DFT results

Formula  Space group  Theory  Remark  Result
SiSn  C2/c  HSE06  -  ω_max(Γ) of the simulation cell 482.8 1/cm
SiSe2  P41212  HSE06  doubtful  ω_max(Γ) of the simulation cell 461.9 1/cm
MgZnSeS  Cc  r2SCAN  -  ω_max(Γ) of the simulation cell 345.4 1/cm; mixing enthalpy with respect to I4̄2d MgZnSe₂ and I4̄2d MgZnS₂ 4.395 meV/atom
Cu₄TiTe₄  I4̄2m  HSE06  -  ω_max(Γ) of the simulation cell 283.9 1/cm